{"formula": "Hf2Co2Sn", "sg": "P4/mbm", "xc": "DFT (r2SCAN)", "net magnetic moment [μB/atom]": 0.00}
{"formula": "Rb3Fe2Cl9", "sg": "P-3m1", "xc": "r2SCAN+U+rVV10", "net magnetic moment [μB/atom]": 0.00}
{"formula": "V3Mn4Al", "sg": "Pmmm", "xc": "DFT (r2SCAN)", "net magnetic moment [μB/atom]": 0.51}
{"formula": "Fe2Co3Al", "sg": "Cmmm", "xc": "DFT (r2SCAN)", "net magnetic moment [μB/atom]": 1.67}